Within r2SCAN, C1 Ca1 O3 in P321 is found to have an E_f of -2.45 eV/atom. When C1 Ca1 O3 (calcite, R-3c) is measured, the formation enthalpy is -1206.9 kJ/mol (298 K).
ZrSi5C2Ge4 in Cm was studied in PBEsol (remark: doubtful: it includes the strain energy of another functional's geometry), where its E_f equals 0.13 eV/atom.
Ga1 In1 O3 in R32 was studied in PBEsol, where its E_f equals -1.74 eV/atom.
Hf2 N5 W3 in I4/mmm was studied in MACE-MPA-0 (machine-learned potential), where its E_f equals -0.73 eV/atom.
Within PBE, HoFe3Si7 in R-3c is found to have an E_f of -0.42 eV/atom.
As2 In3 P1 in I-4m2 was studied in PBE+D3(BJ), where its E_f equals -0.19 eV/atom.
Within r2SCAN, Hf1 O8 Si2 W1 in Pm (remark: doubtful: it includes the strain energy of another functional's geometry) is found to have an E_f of -2.75 eV/atom.
Within revPBE, Hf1 O8 Zr3 in P-4m2 is found to have an E_f of -3.21 eV/atom.
Pt1 S2 in Pa-3 was studied in r2SCAN+D3(BJ), where its E_f equals -0.25 eV/atom. As measured, Pt1 S2 (P-3m1) has a formation enthalpy of -26 kcal/mol (298 K).
Mo1 N4 Nb3 in P-6m2 was studied in PET-OMat-S (machine-learned potential), where its E_f equals -0.95 eV/atom.
Within LDA, C4 Mo3 Ti1 in P3m1 is found to have an E_f of 0.05 eV/atom.
Within LDA, Ba2LaTaO6 in C2/m (remark: doubtful: it includes the strain energy of another functional's geometry) is found to have an E_f of -3.42 eV/atom.
Ca3 O4 Zn1 in Imm2 was studied in MACE-MPA-0 (machine-learned potential), where its E_f equals -2.60 eV/atom.
F12 Hg1 Pt2 Zn1 in P-1 was studied in PBE, where its E_f equals -1.56 eV/atom.
Within MACE-MPA-0 (machine-learned potential), Ca1 O6 Sn1 Ti2 in P4/mmm is found to have an E_f of -2.79 eV/atom.
Within PET-OMat-S (machine-learned potential), Cd1 P2 Sr2 in Ibam is found to have an E_f of -0.84 eV/atom.